hybrid DFT (HSE06) run on Bi₂Si₃O₉ (P6₃/m), interstitial O (Oᵢ) (remark: further charges may be stable) finished: (0/-) defect level above the top of the valence band = 1.70 eV, (0/-) defect level below the bottom of the conduction band = 3.38 eV, (-/2-) defect level above the top of the valence band = 2.35 eV, (-/2-) defect level below the bottom of the conduction band = 2.73 eV
r²SCAN with HSE06 band edges run on La₃ZnAlS₇ (P6₃), substitutional Zr impurity at the La site (Zr_{La}) (remark: further charges may be stable) finished: (+/0) defect level above the top of the valence band = 2.30 eV, (+/0) defect level below the bottom of the conduction band = 1.02 eV
DFT (r2SCAN) run on monoclinic HfO2 (P21/c), In on Hf's site next to Sr on Hf's site (remark: the host may rearrange around In_Hf–Sr_Hf(0); the host may rearrange around In_Hf–Sr_Hf(-1)) finished: (0/-) defect level above the top of the valence band = 0.11 eV
r²SCAN with HSE06 band edges run on Mg₂SnSiP₄ (I4̄), substitutional Ni impurity at the Sn site (Ni_{Sn}) finished: (-/2-) defect level above the top of the valence band = 1.75 eV, (-/2-) defect level below the bottom of the conduction band = 0.59 eV
hybrid DFT (HSE06) run on Cd2Sn2AsP3 (C2), Al on Sn's site finished: (0/-) defect level above the top of the valence band = 0.02 eV, (0/-) defect level below the bottom of the conduction band = 0.94 eV
hybrid DFT (HSE06) run on SbSiTe₃ (R3̄), Sb vacancy (V_{Sb}) (remark: From another starting structure this defect rearranged the whole cell, so a lower form exists, its energies are upper limits, and its levels may be wrong) finished: (0/-) defect level above the top of the valence band = 0.01 eV, (0/-) defect level below the bottom of the conduction band = 0.91 eV, (-/2-) defect level above the top of the valence band = 0.05 eV, (-/2-) defect level below the bottom of the conduction band = 0.87 eV, (2-/3-) defect level above the top of the valence band = 0.11 eV, (2-/3-) defect level below the bottom of the conduction band = 0.81 eV
hybrid DFT (HSE06) run on LiVO₂(TeO₃) (P2₁2₁2₁), H interstitial (Hᵢ) finished: (+/0) defect level above the top of the valence band = 1.68 eV, (+/0) defect level below the bottom of the conduction band = 2.34 eV
r²SCAN+rVV10 with HSE06 band edges run on MgZnSe₂ (Pna2₁), substitutional Ni impurity at the Mg site (Ni_{Mg}) (remark: further charges may be stable) finished: (+/0) defect level above the top of the valence band = 0.46 eV, (+/0) defect level below the bottom of the conduction band = 2.66 eV, (0/-) defect level above the top of the valence band = 2.24 eV, (0/-) defect level below the bottom of the conduction band = 0.88 eV